Calculated properties

Within WC, intermetallic Ta₃NbRh₄In₂ in #38 (under biaxial strain of +1.6% in the (010) plane) is found to have a mean density of states in a window of roughly ±0.2 eV centred on E_F of 0.735 states/eV per atom. intermetallic IrIn₆ in #123 (under biaxial strain of -1% in the (001) plane) was studied in mBEEF, where its mean density of states in a window of roughly ±0.2 eV centred on E_F equals 0.466 states/eV per atom.